| compound | symmetry | system | method | density of states within about 0.4 eV of the Fermi level [states/eV per atom] |
|---|---|---|---|---|
| CaLaPd5P2 | P4/mmm, no. 123 | lanthanum-site strontium, 1 out of 4 | r2SCAN-L | 0.283 |